1. wurtzite cadmium monosulfide (space group P63mc), Li_Cd, with the pure elements as reservoirs: hybrid DFT (HSE06) (remark: not checked against measurements) formation energy with the Fermi level at midgap -0.17 eV, ground-state defect charge for EF − EV = Eg/2 -1 e, defect formation energy ΔHD,q (q = +1, EF = EV) 0.19 eV, defect formation energy ΔHD,q (q = -1, EF = EV) 0.95 eV
2. germanium-I, Au_Ge, with the pure elements as reservoirs: hybrid DFT (HSE06) (remark: an unsure finite-size correction; not checked against measurements) formation energy with the Fermi level at midgap 1.51 eV, ground-state defect charge for EF − EV = Eg/2 -1 e, defect formation energy ΔHD,q (q = +1, EF = EV) 1.48 eV, defect formation energy ΔHD,q (q = 0, EF = EV) 1.56 eV, defect formation energy ΔHD,q (q = -1, EF = EV) 1.89 eV
3. α-As2Te3 (space group C2/m), P on As's site, on the 4i site with 3 Te neighbours at a mean 2.67 Å, with the pure elements as reservoirs: hybrid DFT (HSE06) (remark: not checked against measurements) formation energy with the Fermi level at midgap 0.40 eV, ground-state defect charge for EF − EV = Eg/2 0.00 e, defect formation energy ΔHD,q (q = 0, EF = EV) 0.40 eV
4. 4H-carborundum (space group P63mc), P_i, with the pure elements as reservoirs: hybrid DFT (HSE06) (remark: a lower state may be missing; not checked against measurements) formation energy with the Fermi level at midgap 8.53 eV, ground-state defect charge for EF − EV = Eg/2 1 e, defect formation energy ΔHD,q (q = +3, EF = EV) 4.91 eV, defect formation energy ΔHD,q (q = +1, EF = EV) 6.96 eV, defect formation energy ΔHD,q (q = -1, EF = EV) 11.38 eV
5. β-trisilicon tetranitride, Zn_i, with the pure elements as reservoirs: hybrid DFT (HSE06) (remark: a lower state may be missing; not checked against measurements) formation energy with the Fermi level at midgap 4.11 eV, ground-state defect charge for EF − EV = Eg/2 1 e, defect formation energy ΔHD,q (q = +2, EF = EV) -1.27 eV, defect formation energy ΔHD,q (q = +1, EF = EV) 1.22 eV, defect formation energy ΔHD,q (q = 0, EF = EV) 4.25 eV, defect formation energy ΔHD,q (q = -2, EF = EV) 14.54 eV
6. tungstia (WO3) (space group P21/c), B_O, on the 4e site with 2 W neighbours at a mean 1.91 Å, with the pure elements as reservoirs: rev-vdW-DF2 with HSE06 band edges (remark: a lower state may be missing; an unsure finite-size correction; not checked against measurements) formation energy with the Fermi level at midgap -4.17 eV, ground-state defect charge for EF − EV = Eg/2 5 e
7. orthorhombic perovskite lead(II) zirconate (space group Pbam), Ca_Zr, with the pure elements as reservoirs: hybrid DFT (HSE06) (remark: a hybrid suits this metal reservoir poorly; not checked against measurements) formation energy with the Fermi level at midgap 3.35 eV, ground-state defect charge for EF − EV = Eg/2 -2 e, defect formation energy ΔHD,q (q = 0, EF = EV) 5.85 eV, defect formation energy ΔHD,q (q = -2, EF = EV) 7.23 eV
8. monoclinic ZrO2 (space group P21/c), interstitial Ar, with the pure elements as reservoirs: r²SCAN with HSE06 band edges (remark: a lower state may be missing; not checked against measurements) formation energy with the Fermi level at midgap 6.31 eV, ground-state defect charge for EF − EV = Eg/2 0.00 e
9. trigonal Te (space group P3121), interstitial H, with the pure elements as reservoirs: hybrid DFT (HSE06) (remark: an unsure finite-size correction; not checked against measurements) formation energy with the Fermi level at midgap 1.07 eV, ground-state defect charge for EF − EV = Eg/2 1 e, defect formation energy ΔHD,q (q = +1, EF = EV) 0.71 eV, defect formation energy ΔHD,q (q = 0, EF = EV) 1.27 eV, defect formation energy ΔHD,q (q = -1, EF = EV) 1.86 eV
10. wurtzite aluminium nitride, W_i, with the pure elements as reservoirs: r²SCAN with HSE06 band edges (remark: a lower state may be missing; an unsure finite-size correction; not checked against measurements) formation energy with the Fermi level at midgap 10.53 eV, ground-state defect charge for EF − EV = Eg/2 2 e
11. hexagonal moly disilicide, Na_i, with the pure elements as reservoirs: rev-vdW-DF2 with HSE06 band edges (remark: an unsure finite-size correction; a lower state may be missing; the guest may have taken a host atom's site; not checked against measurements) formation energy with the Fermi level at midgap 8.36 eV, ground-state defect charge for EF − EV = Eg/2 -1 e
12. hexagonal lanthanum sesquioxide (space group P-3m1), Y_La, with the pure elements as reservoirs: r²SCAN with HSE06 band edges (remark: not checked against measurements) formation energy with the Fermi level at midgap -0.13 eV, ground-state defect charge for EF − EV = Eg/2 0.00 e
13. β-gallium sesquioxide, Al_Ga, on the 4i site with 4 O neighbours at a mean 1.85 Å, with the pure elements as reservoirs: rev-vdW-DF2 with HSE06 band edges (remark: not checked against measurements) formation energy with the Fermi level at midgap -2.88 eV, ground-state defect charge for EF − EV = Eg/2 0.00 e
14. hafnium(IV) silicate (HfSiO4) (space group I41/amd), Nb_Hf, with the pure elements as reservoirs: hybrid DFT (HSE06) (remark: a hybrid suits this metal reservoir poorly; not checked against measurements) formation energy with the Fermi level at midgap 3.55 eV, ground-state defect charge for EF − EV = Eg/2 1 e, defect formation energy ΔHD,q (q = +1, EF = EV) -0.06 eV, defect formation energy ΔHD,q (q = 0, EF = EV) 3.75 eV, defect formation energy ΔHD,q (q = -1, EF = EV) 9.26 eV
15. ferroelectric LiNbO3 (space group R3c), W on Li's site, with the pure elements as reservoirs: r²SCAN with HSE06 band edges (remark: an unsure finite-size correction; not checked against measurements) formation energy with the Fermi level at midgap -1.85 eV, ground-state defect charge for EF − EV = Eg/2 5 e
16. yttrium aluminum garnet (Y3Al5O12), As_O, with the pure elements as reservoirs: hybrid DFT (HSE06) (remark: not checked against measurements) formation energy with the Fermi level at midgap 9.31 eV, ground-state defect charge for EF − EV = Eg/2 1 e, defect formation energy ΔHD,q (q = +3, EF = EV) 0.16 eV, defect formation energy ΔHD,q (q = +1, EF = EV) 6.17 eV, defect formation energy ΔHD,q (q = 0, EF = EV) 9.82 eV, defect formation energy ΔHD,q (q = -1, EF = EV) 13.76 eV
17. MgAl2O4 spinel (space group Fd-3m), interstitial As, with the pure elements as reservoirs: hybrid DFT (HSE06) (remark: a lower state may be missing; not checked against measurements) formation energy with the Fermi level at midgap 8.54 eV, ground-state defect charge for EF − EV = Eg/2 3 e, defect formation energy ΔHD,q (q = +3, EF = EV) -2.23 eV, defect formation energy ΔHD,q (q = +2, EF = EV) 1.45 eV, defect formation energy ΔHD,q (q = +1, EF = EV) 5.25 eV, defect formation energy ΔHD,q (q = 0, EF = EV) 9.27 eV
18. ordered In0.125Al0.875N (space group Cm), Cd_In, an ordered alloy, with the pure elements as reservoirs: r²SCAN with HSE06 band edges (remark: not checked against measurements) formation energy with the Fermi level at midgap 1.76 eV, ground-state defect charge for EF − EV = Eg/2 -1 e
19. diamond cubic Si (space group Fd-3m), interstitial F, with the pure elements as reservoirs: hybrid DFT (HSE06) (remark: a lower state may be missing; not checked against measurements) formation energy with the Fermi level at midgap -1.67 eV, ground-state defect charge for EF − EV = Eg/2 1 e, defect formation energy ΔHD,q (q = +1, EF = EV) -2.24 eV, defect formation energy ΔHD,q (q = -1, EF = EV) -0.69 eV
20. bixbyite In2O3 (space group Ia-3), Ir on In's site, on the 8a site with 6 O neighbours at a mean 2.18 Å, with the pure elements as reservoirs: r²SCAN with HSE06 band edges (remark: a lower state may be missing; not checked against measurements) formation energy with the Fermi level at midgap 2.01 eV, ground-state defect charge for EF − EV = Eg/2 2 e
21. zinc blende boron monoarsenide, Cr_B, with the pure elements as reservoirs: hybrid DFT (HSE06) (remark: a hybrid suits this metal reservoir poorly; not checked against measurements) formation energy with the Fermi level at midgap 3.01 eV, ground-state defect charge for EF − EV = Eg/2 0.00 e, defect formation energy ΔHD,q (q = +1, EF = EV) 2.60 eV, defect formation energy ΔHD,q (q = 0, EF = EV) 3.01 eV, defect formation energy ΔHD,q (q = -1, EF = EV) 4.32 eV
22. α-TeO2 (space group P41212), Si on Te's site, with the pure elements as reservoirs: r²SCAN with HSE06 band edges (remark: not checked against measurements) formation energy with the Fermi level at midgap -4.07 eV, ground-state defect charge for EF − EV = Eg/2 0.00 e
23. cristobalite-like GeSe2 (space group I-42d), Zr on Ge's site, with the pure elements as reservoirs: hybrid DFT (HSE06) (remark: a hybrid suits this metal reservoir poorly; not checked against measurements) formation energy with the Fermi level at midgap -2.19 eV, ground-state defect charge for EF − EV = Eg/2 0.00 e, defect formation energy ΔHD,q (q = 0, EF = EV) -2.19 eV, defect formation energy ΔHD,q (q = -2, EF = EV) 1.47 eV
24. wurtzite InN (space group P63mc), C on N's site, with the pure elements as reservoirs: hybrid DFT (HSE06) (remark: an unsure finite-size correction; not checked against measurements) formation energy with the Fermi level at midgap 3.42 eV, ground-state defect charge for EF − EV = Eg/2 0.00 e, defect formation energy ΔHD,q (q = 0, EF = EV) 3.42 eV, defect formation energy ΔHD,q (q = -1, EF = EV) 3.93 eV